Computed values

Compound  Space group  System  Method  Remark  Result
NbRh  Pmma  (110) surface, 6.5 Å film  r2SCAN+rVV10  -  work function 4.0 eV
Pd2BiTe3  P-3m1  Mo_Bi defect, 1 in every 6 substituted  DFT (r2SCAN)  -  density of states within about 0.4 eV of the Fermi level 0.525 states/eV per atom
LaMn2Al2C  P4/mmm  neutral Al_i defect, 24 atoms per supercell  DFT-PBEsol  -  density of states within about 0.4 eV of the Fermi level 0.545 states/eV per atom; spin polarisation near the Fermi level -7.64 %; net spin moment of the cell 5.406 μB; largest spin moment on one atom 1.239 μB
BaIrGe  P4/nmm  (1 0 0) surface plane, 4.2 Å thick layer  DFT-PBEsol  doubtful  density of states within about 0.2 eV of the Fermi level 0.915 states/eV per atom
La3Rh2PtSn3  P31m  neutral Pt_Rh defect, supercell size: 27 atoms, reference: pure elements  PET-MAD-S 1.6 (machine-learned potential)  -  defect formation energy -0.7 eV
Y4Rh3Bi8  P-4m2  neutral Y_Rh defect (site 2 of 3), supercell size: 30 atoms, reference: pure elements  SevenNet-0 (machine-learned potential)  -  defect formation energy 0.6 eV
GaAl3P2Sb2  Cm  (0 1 0) surface plane, 8.2 Å thick layer  hybrid DFT (HSE06)  -  electron affinity 4.0 eV
LaY3HfZr3O14  R-3m  -  hybrid DFT (HSE06)  doubtful: it includes the strain energy of another functional's geometry  energy of mixing from LaY3Hf4O14 and LaY3Zr4O14 in the R-3m structure -0.274 meV/atom